Q: What does r2SCAN meta-GGA give for K2NiF4-type Ca2SiO4 [I4/mmm]?
A: The shear modulus is 112 GPa and the Young modulus is 275 GPa.
As measured, Ca2SiO4 (phase not stated) has a Young's modulus of 140 GPa.

Q: What does r2SCAN meta-GGA give for Ta8B11 [Imm2]?
A: The shear modulus is 230 GPa and the Young modulus is 551 GPa.

Q: What does r2SCAN+rVV10 give for Ag4SiO4 [P42/n]?
A: The shear modulus is 13 GPa and the Young modulus is 38 GPa.

Task: estimate the r2SCAN+rVV10 result for Al5Sb3Te3 [Pmm2].
Answer: shear modulus 23 GPa and Young modulus 59 GPa

Q: What does r2SCAN meta-GGA give for LiNb18Ga11 [C2]?
A: The shear modulus is 103 GPa and the Young modulus is 257 GPa.

Task: estimate the r2SCAN meta-GGA result for NaB6 [Pm-3m].
Answer: shear modulus 88 GPa and Young modulus 219 GPa

Task: estimate the r2SCAN+rVV10 result for Ti3Se4 [P63/m].
Answer: shear modulus 47 GPa and Young modulus 113 GPa

Q: What does r2SCAN+rVV10 give for TbSbTe3 [R3m]?
A: The shear modulus is 21 GPa and the Young modulus is 51 GPa.

Q: What does r2SCAN meta-GGA give for BaMg3Ga [I4mm]?
A: The shear modulus is 20 GPa and the Young modulus is 51 GPa.

Task: estimate the r2SCAN meta-GGA result for Ta4CN [C2/m].
Answer: shear modulus 139 GPa and Young modulus 358 GPa

Q: What does r2SCAN meta-GGA give for Cu12Ga3Ge [P4/mmm]?
A: The shear modulus is 49 GPa and the Young modulus is 132 GPa.

Q: What does GGA-PBEsol give for LaY3O6 [Ia-3]?
A: The shear modulus is 58 GPa and the Young modulus is 153 GPa.

Q: What does r2SCAN+rVV10 give for Ag3Sn2 [Pnma]?
A: The shear modulus is 21 GPa and the Young modulus is 58 GPa.

Task: estimate the r2SCAN+rVV10 result for RbPbBr3 [Pnma].
Answer: shear modulus 9 GPa and Young modulus 24 GPa

Q: What does r2SCAN+rVV10 give for SbPO4 [P21/m]?
A: The shear modulus is 25 GPa and the Young modulus is 63 GPa.

Task: estimate the r2SCAN meta-GGA result for Bi3ScO6 [R-3].
Answer: shear modulus 36 GPa and Young modulus 92 GPa